AgGaTe2 (No. 122) was studied in G0W0 from r2SCAN (with r2SCAN's spin-orbit coupling added), where its theoretical excess of the least direct gap over the band gap by G0W0 with spin-orbit coupling equals 0.00 eV.

K2PtBr6 (No. 87) was studied in G0W0 from r2SCAN (with r2SCAN's spin-orbit coupling added), where its theoretical excess of the least direct gap over the band gap by G0W0 with spin-orbit coupling equals 0.05 eV.